DFT results

HSE06+D3(BJ) predicts that interstitial H near the interface of amorphous HfO2 on monolayer WSe2 (5.3 Å into the amorphous HfO2 from interface 1, bonded to 1 O at charge +1, bonded to 3 Hf at charge -1) (remark: one site in one model; its depth differs with its charge; this method missed its lab check) has a Fermi level at the +1/-1 charge-state crossover, relative to the monolayer WSe₂ VBM of 1.51 eV, a thermodynamic (+1/-1) charge-state transition level below the CB minimum of single-layer WSe₂ of 0.24 eV, a Fermi level above the amorphous HfO₂ VBM at which charge states +1 and -1 have equal formation energy of 3.85 eV and an Ec − E(+1/-1), amorphous HfO₂ of 1.70 eV.
TASK gives a Se vacancy with added 2 H near the interface of amorphous Al2O3 on monolayer WSe2 (z = 1.6 Å into the WSe₂ monolayer, with z = 0 at interface 1) (remark: one site in one model; includes a wider rearrangement of the stack; the same calculation in HSE06 missed its lab check) a Fermi level at the +2/+1 charge-state crossover, relative to the monolayer WSe₂ VBM of 0.30 eV, a Fermi level at the +1/0 charge-state crossover, relative to the monolayer WSe₂ VBM of 0.78 eV, a Fermi level at the 0/-1 charge-state crossover, relative to the monolayer WSe₂ VBM of 1.28 eV, a Fermi level at the 0/-2 charge-state crossover, relative to the monolayer WSe₂ VBM of 1.16 eV and a Fermi level at the -1/-2 charge-state crossover, relative to the monolayer WSe₂ VBM of 1.05 eV.